According to r2SCAN on r2SCAN+rVV10 geometries, one CO2 molecule in regular-density glassy SiO₂ (structure created by bond switching) (remark: not checked against measurements; the glass is a bond-switching model) has a barrier to permeation (highest point of the easiest path through the glass, relative to the free gas, median over 5 cells) of 0.92 eV and a barrier to diffusion (highest point of the easiest path through the glass, relative to the lowest site, median over 5 cells) of 1.13 eV.